First-principles data

| Compound | Symmetry | Functional | Result |
|---|---|---|---|
| Ca₂Au₂Zn₃ | #12 | r2SCAN | ρλ along the worst axis 26.7 ×10⁻¹⁶ Ω m² |
| Zr₅Ir₆Zn | #71 | r2SCAN | ρλ along the worst axis 26.6 ×10⁻¹⁶ Ω m² |
| Mn₂Ni₉Ga | #123 | r2SCAN | ρλ along the worst axis 12.1 ×10⁻¹⁶ Ω m²; current spin polarization 59 % |
| PtRuO₄ | #65 | r2SCAN | ρλ along the worst axis 638 ×10⁻¹⁶ Ω m² |
| Ca₂LaScS₄ | #10 | r2SCAN | ρλ along the worst axis 25.4 ×10⁻¹⁶ Ω m² |
| VNiB | #63 | r2SCAN | ρλ along the worst axis 22.3 ×10⁻¹⁶ Ω m² |
| V₅Ni₄Pd | #123 | r2SCAN | ρλ along the worst axis 11.7 ×10⁻¹⁶ Ω m² |
| Y₂PdSn | #38 | r2SCAN | ρλ along the worst axis 70.7 ×10⁻¹⁶ Ω m² |